First-principles data

When Al₆AsP₂Sb₃ in Cm is calculated with GGA-PBE, the average distance d_avg from As to the 4 nearest atoms is 2.543 angstrom and the average distance d_avg from P to the 4 nearest atoms is 2.459 angstrom.

We ran GGA-PBE on Al₃As₂Bi₃In₃P in Cm and found that its average distance d_avg from As to the 4 nearest atoms is 2.662 angstrom and its average distance d_avg from P to the 4 nearest atoms is 2.577 angstrom.